First-principles data

- bare Co(0001), C atom (bonded to H and 2 C, and to Co of the surface; one of 3 alike) of intact adsorbed benzene, coverage 1.19 per nm²: r2SCAN+rVV10 length of the C–H bond 1.08 Å, bond distance R(C–C) 1.44 Å, C–Co bond length to the surface 2.01 Å, height z (z = 0 at the top heavy atom of the adsorbate-free surface) 2.1 Å
- clean (110)-oriented NiAl surface, O atom (in C5MoO5; bonded to C; one of 5 alike) of reacted Mo(CO)6 (split into C5MoO5 (on Al and Ni) and CO (on Ni)), coverage 1.08 per nm²: r2SCAN ΔSCF on r2SCAN+rVV10 geometries (remark: not checked against measurements; other products may be lower) O 1s XPS chemical shift (work function of the adsorbate-free surface added) from O bound to C in gas-phase molybdenum hexacarbonyl -2.48 eV, initial-state part of the O 1s shift (relative to O bonded to C in gaseous hexacarbonylmolybdenum, after adding the adsorbate-free surface's work function) -0.22 eV, final-state (screening) part of the O 1s shift (relative to O bonded to C in gaseous hexacarbonylmolybdenum, after adding the adsorbate-free surface's work function) -2.26 eV
- H/Ru(0001) (1 ML, fcc hollow), surface Ru atom (bonded to 4 H and 9 Ru; 0.1 Å above the adsorbate-free surface's top heavy atom) beside intact adsorbed O3, coverage 0.99 per nm²: r2SCAN on r2SCAN+rVV10 geometries (remark: at best metastable, as a reacted form is lower; a bond of the surface opens) Q_Bader of Ru (ground state) 0.19 e, Bader charge of Ru with the core hole (hole charge included) -0.17 e
- amorphous indium-zinc oxide (1:5 In:Zn), O atom (bonded to 4 Zn; 2.77 Å from the defect) at interstitial H (charge -1; as a hydroxyl; nearest metals Zn at 2.4 Å, Zn at 2.5 Å, Zn at 2.5 Å, Zn at 2.6 Å and Zn at 2.7 Å): HSE06 on r2SCAN geometries (remark: such values missed their lab check; a learned potential made the glass; metals trap two of the electrons, and in HSE06 such forms are almost never as stable as charge +1; includes a lasting rearrangement of the glass) C_Q(¹⁷O) 1.94 MHz
- RuAl (Pm-3m, No. 221), freestanding 0.63-nm-thick (110)-oriented thin film, 3 atomic layers, with 7.9 H atoms/nm² adsorbed in an ordered layer on the top face: DFT (r2SCAN) (remark: not checked against measurements; magnetic here, unlike the bulk, perhaps spuriously) hydrogen adsorption energy ΔE_ads per adatom (referenced to ½ H2, negative if favorable, without zero-point correction) -0.79 eV
- interstitial O in loosely packed, low-density amorphous InGaZnO4 (5.24 g/cm³), charge -1, with O bonded to Ga at 1.86 Å, Zn at 2.12 Å, Ga at 2.15 Å: DFT (r2SCAN) (remark: a learned potential made the glass; a lower form of another sort isn't counted) Bader effective charge of that O -1.04 e
- reaction Ni(iPr-amd)2* + H* → Ni(iPr-amd)* + HiPr-amd* on Ni-terminated δ-Ni2Si(100) (axes b < a < c), HiPr-amd: N,N'-diisopropylacetamidine, iPr-amd: N,N'-diisopropylacetamidinate: RPBE//rev-vdW-DF2 (remark: only an estimate, as no saddle converged) activation energy relative to the separately adsorbed reactants 1.58 eV
- Ir(CH2CHCH2)* + H* → Ir* + CH3CHCH2* on Ir(111): harmonic transition-state theory on optB88-vdW//rev-vdW-DF2 (remark: the same calculation in rev-vdW-DF2 missed its lab check on barriers; the saddle is only one stage's, and another may be higher; DFT didn't follow the whole path) log10 of the forward rate constant in site⁻¹ s⁻¹ at 200 °C and unit coverages -5.1, log10 of the forward rate constant in site⁻¹ s⁻¹ at 300 °C and unit coverages -2.2, log10 of the forward rate constant in site⁻¹ s⁻¹ at 400 °C and unit coverages -0.1, log10 of the reverse rate constant in s⁻¹ at 300 °C, per site at unit coverages 6.8
- amorphous gallium-zinc oxide (1:5 Ga:Zn), O atom (bonded to 2 Ga and 1 Zn at 1.86 to 2.00 Å), defect-free, quenched sample 1: r2SCAN with semicore states (remark: such values missed their lab check; a learned potential made the glass) C_Q(¹⁷O) 4.15 MHz
- a stack of α-In2Se3-type Ga2Se3 (fourfold side up), α-In2Se3-type Ga2Se3 (fourfold side up) and α-In2Se3-type Ga2Se3 (fourfold side down) (bottom to top) in AcBbA BaCcB CaAbC stacking, sites lettered from the bottom, anions in capitals: rev-vdW-DF2 (remark: not checked against measurements; rough, as the gap is nearly or fully closed) ⟨φ⟩_2 − ⟨φ⟩_1 (layer averages of the electrostatic potential at the atoms, numbered from the lowest layer) 812.9 mV, ⟨φ⟩_3 − ⟨φ⟩_2 (layer averages of the electrostatic potential at the atoms, numbered from the lowest layer) -131.2 mV
- single Cu adatom on Cu(100) with a 3:1 Cu:Au mixed surface layer: r2SCAN+rVV10 (remark: this method missed its lab check on metal adatoms; the added element's arrangement is assumed) adatom adsorption energy, E_ads = E(slab+atom) − E(slab) − E(atom) -3.298 eV
- the reaction SiH2I* → SiHI* + H* on Si-terminated NbSi2(10-12): harmonic transition-state theory on RPBE//rev-vdW-DF2 (remark: a bond is so stretched that an adsorbate may be little more than its pieces; further bonds break past the saddle) decadic logarithm of the forward rate coefficient in s⁻¹ at 200 °C 11.7, decadic logarithm of the forward rate coefficient in s⁻¹ at 300 °C 11.9, decadic logarithm of the forward rate coefficient in s⁻¹ at 400 °C 12.1